First-principles data

Ir1 Mg2 O4 (Imma) by r2SCAN (remark: without spin-orbit coupling) -> calculated E_gap 0.07 eV
Co1 Cu1 Mg1 O3 (P21/m) by r²SCAN+U -> calculated E_gap 0.98 eV